First-principles data

| formula | symmetry | case | functional | remark | result |
|---|---|---|---|---|---|
| IGZO | P2/m | Rh incorporated on the Ga sublattice, Ga and Zn ordered in rows, charge 0, spin 1, about Cs symmetry, nucleus: O with 2 Zn at 1.96 to 1.97 Å, 1 Rh at 2.02 Å and 1 Ga at 2.08 Å, 2.02 Å from the atom with the most spin | DD-PBE0 on HSE06 geometries | - | isotropic ¹⁷O hyperfine coupling a -29.6 MHz; axial ¹⁷O hyperfine coupling b (A∥ = a + 2b) 7.79 MHz; quadrupole coupling eQVzz/h of ¹⁷O -2.90 MHz; net spin on the atom (in its Voronoi cell) 0.187 electrons |
| a-GaZnO (Ga:Zn = 1:1) | - | O atom (bonded to 2 Ga and 1 Zn; 3.10 Å from the defect) (the lower in coupling of 2 such) at an O vacancy (charge 0; the missing O was bonded to 1 Ga and 3 Zn; nearest metals Zn at 1.4 Å, Zn at 1.8 Å, Zn at 2.1 Å, Ga at 2.2 Å and Ga at 3.5 Å) | DFT-r2SCAN | such values missed their lab check; a learned potential made the glass; the sign means little, as η is near 1 | quadrupole coupling C_Q of ¹⁷O 5.29 MHz; field-gradient asymmetry η 0.90 |
| amorphous mixed oxide of indium, gallium and zinc in the atomic proportions 2:1:1 | - | O atom (bonded to 2 In and 2 Zn; 3.57 Å from the defect) at an O vacancy (charge +2; the missing O was bonded to 3 In and 1 Ga; nearest metals In at 2.2 Å, In at 2.3 Å, Ga at 2.4 Å, In at 2.5 Å and In at 3.3 Å) | DFT-r2SCAN | such values missed their lab check; a learned potential made the glass | quadrupole coupling C_Q of ¹⁷O 2.12 MHz; field-gradient asymmetry η 0.32 |
| Al-substituted m-phase ZrO2 (P21/c), cation-site fraction 12.5%, compensating vacancies on 3.12% of the O sites, dopants clustered on neighbouring sites | - | Zr28Al4O62 cell at its equilibrium lattice parameters | HSE06 on r2SCAN+rVV10 geometries | not checked against measurements | highest filled level relative to the polar Pca21 phase's (aligned at the anions) 0.06 eV; lowest empty level relative to the polar Pca21 phase's (aligned at the anions) 0.09 eV |